Simulation summary

non-crystalline InGaZnO₄, In atom (bonded to 6 O at 2.09 to 2.38 Å), no defects, quench #2 by r2SCAN meta-GGA (remark: such values missed their lab check, which had only other elements; a learned potential made the glass) => nuclear quadrupole interaction constant C_Q(¹¹⁵In) 195 MHz, η (EFG) 0.85